Calculated properties

According to GGA-PBE, a substitutional Cl impurity at the Te site in SnPbSTe [R3m] (25% Cl substitution) has an a-axis lattice constant of 4.378 Å, a c-axis length of 21.56 Å, an average distance from the dopant site to its 6 nearest neighbors of 3.224 Å and a lattice volume change on a per-atom basis of -0.810 %.